Calculated properties

According to HSE06 on r2SCAN geometries, a Zn atom (bonded to 5 O; 3.78 Å from the defect) at an O vacancy (charge 0; the missing O was bonded to 3 In and 1 Ga; nearest metals Ga at 1.8 Å, In at 2.0 Å, In at 2.3 Å, In at 2.6 Å and Ga at 3.6 Å) in amorphous-phase InGaZnO4 (remark: such values missed their lab check; a learned potential made the glass; it may ionize in a larger cell; the sign means little, as η is near 1) has a nuclear quadrupole coupling constant C_Q of ⁶⁷Zn of -14.2 MHz.